otherwise H-passivated (110) surface of Si, band of the symmetric Ge-H stretch of GeH3 bonded to Ge (one mode per cell) at the reacting site before the step GeH3* → GeH* + H2(g) (at two bonded surface atoms (Ge-GeH3 and Ge-H)), cell area 1.3 nm² by DFT (PBEsol) (remark: not checked against measurements; rough, from few k-points) → per-cell infrared absorption intensity summed over x and y in the surface plane 0.3 km/mol